First-principles data

Crystal	Space group	System	Functional	Density of states within about 0.4 eV of the Fermi level [states/eV per atom]
HfRu3C	Pm-3m	-	HSE06 hybrid DFT	0.212
hexagonal magnesium diboride	-	S replacing B, substituted fraction x = 1/48	HISS	0.139